Calculations on the aqueous [Fe(C2H6NO)(H2O)4]²⁺ ion (octahedral, sextet, ligand bound by 1 alcohol O and 1 amine N; ligand, in any protonation state: ethanolamine) with B3LYP-D4/C-PCM with 12 explicit outer waters yield a mean bond length from Fe to the ligand's alcohol O of 1.914 Å, a Fe–N(ligand amine) distance (mean) of 2.162 Å, an average iron–water bond length of 2.079 Å, a number of H-bonds donated by the solute to the outer waters of 8 and a number of hydrogen bonds accepted from outer-sphere water molecules of 3.